First-principles data

A two-dimensional (2D) nanosheet of ordered W0.5Mo0.5O3 [#6] (2 monolayers) was studied in r²SCAN (remark: doubtful), where its CBM depth below vacuum equals 6.99 eV.
Within r²SCAN+rVV10, a two-dimensional (2D) nanosheet of GeSb2Se2Te2 [#160] (2 monolayers) (remark: doubtful) is found to have a CBM depth below vacuum of 5.66 eV.
Within GGA-PBEsol, the (0 1 0) surface plane of Al2GaInP4 [#8] (9.8 Å thick layer) is found to have a CBM depth below vacuum of 4.54 eV.
Experiment gives N4Si3 (amorphous) an electron affinity of 2 eV. The (0001) surface plane of beta-N4Si3 (7.3 Å thick layer) was studied in revPBE+D3, where its CBM depth below vacuum equals 3.73 eV.
Within optB88-vdW, the (0 0 1) surface plane of tetragonal BaO4W (9.7 Å thick layer) is found to have a CBM depth below vacuum of 2.38 eV.
Within LDA, a two-dimensional (2D) nanosheet of CGe [#187] (3 monolayers) is found to have a CBM depth below vacuum of 3.85 eV.
Within r²SCAN+D3(BJ), the (1 0 0) surface plane of tetragonal OSZr (14.4 Å thick layer) is found to have a CBM depth below vacuum of 4.49 eV.
When MnO2 (β, P42/mnm) is measured, the electron affinity is 5.29 eV (pyrolytic, n-type, high vacuum after heat treatment). The (0 0 1) surface plane of ramsdellite MnO2 (4.6 Å thick layer) was studied in GGA-PBEsol (remark: not the ground state), where its CBM depth below vacuum equals 5.90 eV.
The (1 0 0) surface plane of Ga2InSb3 [#44] (8.8 Å thick layer) was studied in GGA-PBEsol, where its CBM depth below vacuum equals 3.98 eV.
Within HSE06@PBE, the (0 0 1) surface plane of FNZr [#14] (7.9 Å thick layer) is found to have a CBM depth below vacuum of 1.23 eV.
Within PW91, the (11-20) surface plane of O3-CrKS2 (7.2 Å thick layer) is found to have a CBM depth below vacuum of 3.22 eV.
Within GGA-PBE, the (1 0 0) surface plane of BaGaLaO4 [#107] (9.9 Å thick layer) is found to have a CBM depth below vacuum of 2.31 eV.
Within GGA-PBEsol, the (1 1 0) surface plane of InN3ScY [#107] (4.7 Å thick layer) is found to have a CBM depth below vacuum of 3.00 eV.
The (010) surface of HfZrO4 [P21/m] (3.6 Å film) was studied in LDA, where its CBM depth below vacuum equals 2.90 eV.
The (11-20) surface plane of CsLiS [#194] (8.5 Å thick layer) was studied in GGA-PBE, where its CBM depth below vacuum equals 1.49 eV.
In experiments on La2O3 (P-3m1), the electron affinity is 1.9 eV. Within vdW-DF-cx, the (0 0 1) surface plane of hexagonal La2O3 (18.1 Å thick layer) is found to have a CBM depth below vacuum of 1.51 eV.